{"formula": "vitreous GeSe", "case": "reaction Ge-Ge + CH3OH → Ge-OCH3 + H-Ge of one molecule with one Ge-Ge bond, at one 2.6 Å bond picked as typical, with the attacked Ge bonded to 3 Se and 1 Ge, and the leaving Ge to 2 Se and 1 Ge at angles of 94° and 103° to the bond, in the product", "xc": "r²SCAN+rVV10", "remark": "a learned potential made the glass; the attacked bond doesn't fully break", "distance between the attacked and leaving Ge atoms [Å]": 2.50, "distance of the molecule's oxygen atom from the attacked germanium atom [Å]": 1.88, "interatomic distance between the reacting molecule's O and the migrating H [Å]": 3.31, "distance between the leaving Ge and the transferred H [Å]": 1.54}